First-principles data

Crystal, Space group, System, Functional, Remark, Result
Mg5HgO6, C2/m, -, RPA@r2SCAN, -, formation energy from the elements -2.51 eV per atom
Bi3Te2Se, P-3m1, "neutral Te vacancy (site 2 of 2), 36-atom cell", B1WC, doubtful, calculated widest band gap in the vicinity of the Fermi level 0.421 eV; calculated HOMO-LUMO gap 0.421 eV
Ir2CoNi, I4/mmm, "platinum substitutional on nickel, 1 out of 8", HSE06, doubtful: the cell isn't fully relaxed, density of states within about 0.4 eV of the Fermi energy 0.485 states/eV per atom; spin polarization near EF -15.71 %; net spin magnetisation per cell 40.7 μ_B; largest on-site spin moment 2.421 μ_B
Y3IrPtAgIn3, P3, -, HSE06, -, density of states within about 0.4 eV of the Fermi energy 0.450 states/eV per atom
Hg5ZnS3Se3, P3m1, "phosphorus substitutional on sulfur (site 3 of 3), 1 out of 9", r²SCAN, -, substitution energy 1.61 eV
Nb2RuAl3 (10-10) surface, P63/mmc, 13.4 Å slab, optB88-vdW, -, calculated bandgap energy 0.00 eV
SrCa8Pd6 (11-20) surface, R-3, 8.6 Å slab, PBEsol, -, density of states within about 0.2 eV of the Fermi energy 0.345 states/eV per atom
LiSn7Se8, Fmmm, short dopant–dopant distance, HSE06, -, calculated HOMO-LUMO gap 0.000 eV
Y3NiAlS7, P63, "arsenic substitutional on sulfur (site 3 of 3), 1 out of 14", r²SCAN, -, calculated widest band gap in the vicinity of the Fermi level 0.725 eV; calculated HOMO-LUMO gap 0.610 eV
CaPtCuGa2 (100) surface, P4/nmm, 6.4 Å slab, r²SCAN, -, work function φ 3.93 eV
Cd2SSe (100) surface, Pmmn, 3.9 Å slab, PBEsol, -, surface formation energy 0.45 J/m²
Pb3Sn2SeTe4 (001) surface, I4/mmm, 15.8 Å slab, LDA, -, surface formation energy 0.33 J/m²
B13C2, R-3m, "indium substitutional on boron (next to 2 C), 1 out of 26", HSE06, doubtful: it includes the strain energy of another functional's geometry, substitution energy 2.62 eV
BaRuZnP (100) surface, P4/nmm, 7.9 Å slab, PBEsol, -, surface formation energy 0.81 J/m²
La2Ir3Ni, R-3m, -, PBEsol, -, formation energy from the elements -0.64 eV per atom
Y5Co2Pt, Fmmm, "neutral vacancy on the platinum sublattice, periodic cell with 32 atoms", LDA, -, density of states within about 0.4 eV of the Fermi energy 1.061 states/eV per atom
La5FeAg2 (010) surface, Pbam, 12.2 Å slab, PBEsol, -, work function φ 3.09 eV
Ga2AlB5N8, Pm, "neutral lithium interstitial, periodic cell with 32 atoms", PBEsol, -, net spin magnetisation per cell 1 μ_B; largest on-site spin moment 0.064 μ_B
InAuZrTe3, -, "(010) film, about 8 Å thick (on the ordered crystal's own axes), with Tl for the outermost In", HSE12s, -, density of states within about 0.2 eV of the Fermi energy 0.065 states/eV per atom
Ba2AgO4, I4/mmm, "(001) surface, 6.4 Å film", r2SCAN+rVV10, "doubtful: the average over energy may be far from the value at the Fermi level itself, and can even change the other way", density of states within about 0.2 eV of the Fermi energy 0.330 states/eV per atom
LuMn4Al8, C2/m, "Ni substituting for Al (14-fold site), 1 in 16", PET-OMat-S (machine-learned potential), -, substitution energy 0.43 eV
MoSi2-type Ti2Pd, I4/mmm, "Pt substituting for Pd, 20% Pt", LDA, -, density of states within about 0.4 eV of the Fermi energy 0.787 states/eV per atom
AgAlTeSe, I212121, -, r²SCAN, -, compression modulus 52 GPa
NaAlPb2O6, R3, -, mBJ, -, calculated widest band gap in the vicinity of the Fermi level 1.589 eV; calculated HOMO-LUMO gap 1.589 eV